SevenNet-l3i5+D3(BJ) (machine-learned potential) gives monoclinic LaAuSO<sub>2</sub> (P2<sub>1</sub>, monoclinic) a heat of formation of -1.46 eV/atom.
r²SCAN+SOC predicts that hexagonal Nb<sub>2</sub>BSb (P6<sub>3</sub>/mmc, hexagonal) has an average volume per atom of 16.5 A^3/atom.
DFT (r2SCAN) gives orthorhombic SrMgAgSn<sub>2</sub> (F222, orthorhombic) a calculated E<sub>gap</sub> of 0.00 eV.
hybrid DFT (HSE06) gives tetragonal Pt<sub>2</sub>CoAl<sub>3</sub> (P4/mmm, tetragonal) (-1.5% uniaxial strain along [110]) (remark: without LO-TO splitting) a highest optical phonon frequency at Γ of 391 1/cm.